Simulation summary

At the HSE06 + SOC level, an InxGa1−xAs (x = 0.8125)/In0.4375Al0.375Ga0.1875As heterostructure (substrate: InP(001)) shows a band offset CBM(second layer) − CBM(first layer) of 0.502 eV, a band offset VBM(first layer) − VBM(second layer) of 0.276 eV, a computed bandgap of the first layer of 0.421 eV and a computed bandgap of the second layer of 1.20 eV.
At the r²SCAN+rVV10 level, a W (110) coating on wurtzite-type BeO (10−10) (remark: this method failed a lab check: a work of adhesion's change between two substrates) shows a W_sep of 1.14 J/m2, a min(W_sep, 2γ_metal) of 1.14 J/m2 and a contact angle of 135 deg.
At the r²SCAN+rVV10 with HSE06 band edges level, P63/mmc GaS(0001) on R-3 In6WO12(12-3-1), fit 2 shows a band offset VBM(film) − VBM(substrate) of 1.60 eV and a band offset CBM(film) − CBM(substrate) of 0.158 eV.
At the r²SCAN+rVV10 level, the C2/c Y2GeO5 (110)/Fd-3m C (100) interface shows a W_sep of 1.93 J/m2, a shortest nearest-neighbor distance across the interface of 1.39 Å and a dipole potential step across the interface of -1.59 eV.